Zn3Ca5 (Fmmm), point defect Cu_Zn (8-fold site), 1-in-12 replacement by OFR2 (remark: doubtful: it includes the strain energy of another functional's geometry) -> substitution energy E_sub 0.49 eV
GaHf2N (R-3m), point defect Ta_Hf, 1-in-14 replacement by PET-OMAD-S (machine-learned potential) -> substitution energy E_sub 1.04 eV
Heusler Co2MnGa (Fm-3m), Al substituting for Mn, 1 in 8 by BEEF-vdW -> substitution energy E_sub -0.57 eV
Ga2In5P2As5 (Cm), point defect Ge_P (next to 1 Ga and 3 In), 1-in-6 replacement by PET-OMAD-S (machine-learned potential) -> substitution energy E_sub 1.26 eV
CaSrGe (P31m), point defect Ta_Sr, 1-in-9 replacement by r2SCAN+D3(BJ)-ATM -> substitution energy E_sub 3.80 eV
MgCdSSe (P3m1), As substituting for S (next to 3 Cd and 1 Mg), 1 in 8 by DFT-LDA (remark: doubtful: it includes the strain energy of another functional's geometry) -> substitution energy E_sub 2.61 eV
In5AlN5As (P1), Ga substituting for In (site 3 of 5), 1 in 10 by SG4 (remark: doubtful: it includes the strain energy of another functional's geometry) -> substitution energy E_sub -0.23 eV
Y2Sc3In2N7 (R3m), As substituting for N (site 3 of 7), 1 in 21 by DFT (PBEsol) (remark: doubtful: it relaxed to a cell whose proportions differ from the given one's by over 8%) -> substitution energy E_sub 3.48 eV
Mg8SiGe3 (Pm-3m), Bi substituting for Ge, 1 in 6 by PET-OMat-S+D3(BJ) (machine-learned potential) -> substitution energy E_sub 0.82 eV
NbTi5ZrN7 (Cm), point defect Se_N (site 1 of 7), 1-in-21 replacement by hybrid DFT (HSE06) -> substitution energy E_sub 4.20 eV
Ga2GeO5 (Pnnm), point defect B_Ga (5-fold site), 1-in-8 replacement by DFT (r2SCAN) -> substitution energy E_sub 0.72 eV
InZnAgTi (P4mm), point defect Cd_In, 1-in-8 replacement by DFT (PBEsol) -> substitution energy E_sub 0.07 eV
Sn6GeSi5 (Pm), point defect Ga_Si (site 3 of 5), 1-in-10 replacement by DFT (PBEsol) -> substitution energy E_sub -0.16 eV
AgPd6Hf (P4/mmm), point defect Pt_Pd (next to 4 Ag and 8 Pd), 1-in-24 replacement by PET-OMat-S (machine-learned potential) -> substitution energy E_sub 0.04 eV
AlZn2Sr4Si5 (P-6m2), point defect Ga_Zn, 1-in-6 replacement by r2SCAN+SOC (remark: doubtful: it includes the strain energy of another functional's geometry) -> substitution energy E_sub -0.35 eV
wurtzite ZnSe, point defect Sc_Zn, 1-in-24 replacement by mBEEF (remark: doubtful: it includes the strain energy of another functional's geometry) -> substitution energy E_sub -0.65 eV
Sr2Pd4Ge3Si (P-4m2), Au substituting for Pd (site 3 of 3), 1 in 16 by SevenNet-l3i5 (machine-learned potential) -> substitution energy E_sub 0.40 eV
Pd2ZrO6 (P-31m), point defect Ag_Pd, 1-in-6 replacement by hybrid DFT (HSE06) -> substitution energy E_sub 3.72 eV
ZrScS (P4/nmm), point defect In_Sc, 1-in-8 replacement by PET-OMat-S (machine-learned potential) -> substitution energy E_sub 2.28 eV
Zn2Pt7Sr3 (C2/m), point defect In_Zn, 1-in-6 replacement by DFT (r2SCAN) -> substitution energy E_sub 0.37 eV
Mg3Au2Zn (P4/mmm), Pt substituting for Au, 1 in 16 by optB88-vdW (remark: doubtful: it includes the strain energy of another functional's geometry) -> substitution energy E_sub -0.48 eV
Ca3Mn2O7 (Cmc21), Cl substituting for O (site 3 of 4), 1 in 28 by DFT (PBEsol) (remark: not the ground state) -> substitution energy E_sub 3.08 eV
TiSi2C3 (Cm), Bi substituting for Si (site 1 of 4), 1 in 16 by PET-OMat-S (machine-learned potential) -> substitution energy E_sub 3.54 eV
AlMnTlF6 (P312), point defect Cl_F, 1-in-18 replacement by DFT (r2SCAN) -> substitution energy E_sub 2.22 eV